Calculated properties

Crystal	Case	Functional	Remark	Ionisation energy (polarization's negative face) [eV]	Electron affinity (polarization's positive face) [eV]	Electron affinity (polarization's negative face) [eV]
a free-standing (011) film of 8 cation layers cut from polar orthorhombic (Pca21) Hf0.5Zr0.5O2	polar axis c, Hf and Zr in alternate planes, with 3 H2O taken up on each face and 1 × (H⁺ taken off on the positive face and H⁺ added on the negative face) per 37 Å² cell	one-shot HSE06 on r²SCAN+rVV10 orbitals and geometries	not checked against measurements; some molecules are loosely bound and turn easily; sensitive to the arrangement of H; the k-mesh can miss a band edge	7.44	0.91	1.56